Computed values

Q: What does r2SCAN on r2SCAN+rVV10 geometries give for a surface Mo atom (bonded to 2 O and 10 Mo, and to S of the adsorbate; 1.0 Å below the adsorbate-free surface's top heavy atom) beside intact adsorbed HexSH on Mo(110)-(2×1)-O (θ = 1/2, 3-fold hollow sites) (at a coverage of 0.89/nm²) (remark: at best metastable, as a reacted form is lower)?
A: The Bader charge of Mo (ground state) is 0.70 e and the Bader charge of Mo (with the core hole, counting its charge) is 0.23 e.